Calculations on the (3 3 1) cubic Cd2Zn surface (Fm-3m, No. 225) with DFT-r2SCAN yield a work function of 4.06 eV.
Calculations on hexagonal Gd3CdAlS7 (P63, No. 173) (temperature: 300) with DFT-HSE06 yield a share of the heat-carrying phonons' scattering that is by four-phonon collisions at 300 K by the Boltzmann equation in HSE06 of 5.8 % and a free path beyond which half of the heat is carried at 300 K by the Boltzmann equation in HSE06 of 36.1 nm.